Calculated properties

According to transition-state theory on ωB97M-V//r²SCAN+rVV10, the reaction Ru(tmm)(CO)3 → Ru(tmm)(CO)2* + CO (Ru(tmm)(CO)3 = tricarbonyl(trimethylenemethane)ruthenium) at a full inhibitor layer of butanethiol (bound by BuSH + OH* → C4H9S* + H2O; 2.7 per nm²), less one molecule per cell, on amorphous TiO2 with 4.1 OH per nm² (1.46 nm² cell, gas at 10 Pa) (remark: not checked against measurements; from a constrained structure, not a true saddle; one patch of a glass that a learned potential made; with estimated vibrations) has a log10[k(250 °C)/s⁻¹] for the adsorbed precursor state reacting of -5.6.

According to transition-state theory on optB88-vdW//r²SCAN+rVV10, the reaction Ru(C6H6)(chd) → Ru(C6H6)* + chd (Ru(C6H6)(chd) = (benzene)(1,3-cyclohexadiene)ruthenium) at a full inhibitor layer of acetylacetone (enol) (bound by Hacac + NH2* → C5H7O2* + NH3; 3.4 per nm²) on a-Si3N4 with 4.3 NH2/nm² and 4.3 NH/nm² (surface cell area 1.16 nm², p = 10 Pa) (remark: not checked against measurements; a structure isn't fully relaxed; from a constrained structure, not a true saddle; its edge-sharing tetrahedra may be unusually reactive; one patch of a glass that a learned potential made; other bonds change too; the slab has a lower form; with estimated vibrations) has a log10[k(250 °C)/s⁻¹] for the adsorbed precursor state reacting of -56.2.

According to transition-state theory on rev-vdW-DF2//r²SCAN+rVV10, the reaction Ru(PhEt)(Et-chd) → Ru(PhEt)* + Et-chd* (Ru(PhEt)(Et-chd) = (1-ethyl-1,4-cyclohexadiene)(ethylbenzene)ruthenium) at a full inhibitor layer of aniline (bound by aniline → C6H6N* + ½ H2; 1.9 per nm²) on clean Ru(0001) surface (surface cell area 1.57 nm², p = 10 Pa) (remark: not checked against measurements; an unconfirmed saddle; the inhibitors move aside, over an unknown barrier; with estimated vibrations) has a log10[k(250 °C)/s⁻¹] for the adsorbed precursor state reacting of -6.5.

According to transition-state theory on ωB97M-V//r²SCAN+rVV10, the reaction C-H* + RuO4 → C-(RuO4·H)* at a full inhibitor layer of HCOOH (bound by HCOOH + OH* → CHO2* + H2O; 1.4 per nm²), less one molecule per cell, on SiOCH, modeled as methylated amorphous SiO2 with 2.8 Si-CH3 and 1.4 OH per nm² (surface cell area 1.45 nm², p = 10 Pa) (remark: not checked against measurements; its electronic state is in doubt; one patch of a glass that a learned potential made; the slab may have a lower form; with estimated vibrations) has a log10[k(250 °C)/s⁻¹] for the adsorbed precursor state reacting of -0.5.

At the transition-state theory on optB88-vdW//r²SCAN+rVV10 level, the reaction [C4H10O3P]H* + Ru(EtCp)2 → [C4H10O3P]Ru(EtCp)* + EtCpH (Ru(EtCp)2 = bis(ethylcyclopentadienyl)ruthenium) at a full inhibitor layer of butylphosphonic acid (bound by BuPO3H2 → PC4H10O3* + ½ H2; 5.4 per nm²) on clean W(110) surface (surface cell area 1.48 nm², p = 10 Pa) (remark: not checked against measurements; from a constrained structure, not a true saddle; with estimated vibrations) shows a log10[k(250 °C)/s⁻¹] for the adsorbed precursor state reacting of -53.2.

At the transition-state theory on optB88-vdW//r²SCAN+rVV10 level, the reaction O-H* + HfI4 → O-HfI3* + HI at a full inhibitor layer of (dimethylamino)trimethylsilane (bound by SiMe3(NMe2) + H* → SiC3H9* + C2H7N; 2.5 per nm²) on OH-terminated amorphous HfO2 (6.7 OH nm⁻²) (surface cell area 1.19 nm², p = 10 Pa) (remark: not checked against measurements; one patch of a glass that a learned potential made; with estimated vibrations) shows a log10[k(250 °C)/s⁻¹] for the adsorbed precursor state reacting of -0.7.

At the transition-state theory on HSE06-D3(BJ)//r²SCAN+rVV10 level, the reaction O-H* + MoCl5 → O-MoCl4* + HCl at a full inhibitor layer of CF3C2H4SH (bound by CF3C2H4SH + OH* → C3H4SF3* + H2O; 2.7 per nm²) on amorphous Al2O3 with 7.2 OH per nm² (1.11 nm² cell, gas at 10 Pa) (remark: not checked against measurements; an unconfirmed saddle; one patch of a glass that a learned potential made; other bonds change too; the slab has a lower form; with estimated vibrations) shows a log10[k(400 °C)/s⁻¹] for the adsorbed precursor state reacting of -2.4.

At the transition-state theory on rev-vdW-DF2//r²SCAN+rVV10 level, the reaction MoCl5 → MoCl4* + Cl* at a full inhibitor layer of 3-hexyne (bound by hexyne + H* → C6H11*; 2.7 per nm²), less one molecule per cell, on a-MoO3 with 4.1 OH/nm² (Mo native oxide model) (surface cell area 1.46 nm², p = 10 Pa) (remark: not checked against measurements; one patch of a glass that a learned potential made; the top may be a constrained point on the way into the layer; with estimated vibrations) shows a log10[k(400 °C)/s⁻¹] for the adsorbed precursor state reacting of 10.7.

At the transition-state theory on optB88-vdW//r²SCAN+rVV10 level, the reaction O-H* + Ru(tmm)(CO)3 → O-Ru(CO)3(tmm·H)* (Ru(tmm)(CO)3 = tricarbonyl(trimethylenemethane)ruthenium) at a full inhibitor layer of acetylacetone (enol) (bound by Hacac + OH* → C5H7O2* + H2O; 2.8 per nm²) on native copper oxide modeled as Cu2O(100) with 5.6 bridging OH nm⁻² (surface cell area 1.43 nm², p = 10 Pa) (remark: not checked against measurements; a higher saddle may lie on the way; from a constrained structure, not a true saddle; the true top may be higher; with estimated vibrations) shows a log10[k(250 °C)/s⁻¹] for the adsorbed precursor state reacting of -14.9.